Calculated properties

Within rVV10, AuZrCl6 (P-1) (-3% biaxial strain in the (010) plane) is found to have a lowest optical phonon at the zone centre (negative if imaginary) of 58.22 cm⁻¹.

Within SevenNet-0 (machine-learned potential), Pd2ZrLaSb2 (P-3m1) is found to have a lowest optical phonon at the zone centre (negative if imaginary) of 51.17 cm⁻¹.